Computed values

r²SCAN+D3(BJ) predicts that SiBr3 in R-3 (at 1 GPa) has a lowest optical phonon at the zone centre (negative if imaginary) of 35.23 cm⁻¹.